DFT results

Sr6YAl(BO3)6 (R-3) by r2SCAN → ρ 4.25 g/cm^3, energy above the lowest-energy combination of other phases -20 meV/atom, cohesive energy (E_coh) 6.49 eV/atom
ordered TiTe₁.₅S₀.₅ (P3̄m1) by r2SCAN+rVV10 → bulk modulus 32 GPa
Rb8FeSb7S16 (C2) by HSE06 → calculated E_g 2.05 eV
Ba₄PbAcIn₂O₁₀ (P4/mmm) by PBEsol → rigidity modulus 44 GPa, E 114 GPa
NaTi₂N₃(010) slab (Cmc2₁) by r2SCAN → surface energy γ 1.60 J m-2
Mn4Si7 (P-4c2) by r2SCAN → total magnetic moment per atom 0.00 μ_B/atom
BaV₂O₆ (C222) by HSE06 → V/N 15.9 Å3/atom
Zn19Hf20N40 (Cm), (20-1) surface by r2SCAN → surface energy γ 1.61 J m-2